According to PET-OMat-S (machine-learned potential), YInAlN3 (P3m1) has a minimum optical phonon frequency ω_min at the Γ point (imaginary modes negative) of 103.5 cm⁻¹.
At the MACE-MPA-0 (machine-learned potential) level, Sn2ZrTiO6 (P4mm, #99) (remark: doubtful: it relaxed to a cell whose proportions differ from the given one's by over 8%) shows a minimum optical phonon frequency ω_min at the Γ point (imaginary modes negative) of -25.98 cm⁻¹.
At the PET-OMAD-S (machine-learned potential) level, Ga5BN4P2 (P3m1, #156) shows a minimum optical phonon frequency ω_min at the Γ point (imaginary modes negative) of 58.31 cm⁻¹.
At the SevenNet-l3i5 (machine-learned potential) level, HgMg3S3Te (Cm, #8) shows a minimum optical phonon frequency ω_min at the Γ point (imaginary modes negative) of 35.31 cm⁻¹.
At the MACE-MPA-0 (machine-learned potential) level, CsCl-type iron monoaluminide (+2% strain along the [001] axis, no transverse cell relaxation) shows a minimum optical phonon frequency ω_min at the Γ point (imaginary modes negative) of 274.6 cm⁻¹.
At the DFT (LDA) level, wurtzite InSb (P63mc) (-1.5% uniaxial strain along [1-100]) (remark: doubtful: differences from other cells or methods may come from unequal k-meshes, smearings or other settings) shows a minimum optical phonon frequency ω_min at the Γ point (imaginary modes negative) of 29.61 cm⁻¹.
According to SevenNet-0 (machine-learned potential), IrPd3GeSi3 (Pm, #6) has a minimum optical phonon frequency ω_min at the Γ point (imaginary modes negative) of 62.37 cm⁻¹.
At the PET-OMat-S (machine-learned potential) level, AgAl2Au (Cmmm, #65) shows a minimum optical phonon frequency ω_min at the Γ point (imaginary modes negative) of -81.73 cm⁻¹.
At the DFT-r2SCAN level, a two-dimensional (2D) nanosheet of gallium telluride (GaTe) shows a minimum optical phonon frequency ω_min at the Γ point (imaginary modes negative) of 46.95 cm⁻¹.
At the DFT-PBEsol level, GeSi3 (P3m1, #156) shows a minimum optical phonon frequency ω_min at the Γ point (imaginary modes negative) of 81.08 cm⁻¹.
At the SevenNet-0 (machine-learned potential) level, Si5Ge3 (P-43m, #215) shows a minimum optical phonon frequency ω_min at the Γ point (imaginary modes negative) of 118.0 cm⁻¹.
According to PET-MAD-S 1.6 (machine-learned potential), a sheet of TiSiTe (on the lattice of ZrSiTe) has a minimum optical phonon frequency ω_min at the Γ point (imaginary modes negative) of 63.91 cm⁻¹.
According to MACE-MPA-0 (machine-learned potential), W2ReO9 (P-3m1, #164) has a minimum optical phonon frequency ω_min at the Γ point (imaginary modes negative) of 74.12 cm⁻¹.
According to PET-OMat-S (machine-learned potential), 2H-gold ((11-20)-plane biaxial strain: -1.6%) has a minimum optical phonon frequency ω_min at the Γ point (imaginary modes negative) of 36.96 cm⁻¹.
According to PBE+D3(BJ), indium monotelluride (InTe) (C2/m, #12) ((001)-plane biaxial strain: -4.5%, cell clamped out of plane) has a minimum optical phonon frequency ω_min at the Γ point (imaginary modes negative) of 42.56 cm⁻¹.
According to DFT-r2SCAN, PbSrGe2O6 (P4/mmm, #123) has a minimum optical phonon frequency ω_min at the Γ point (imaginary modes negative) of 59.78 cm⁻¹.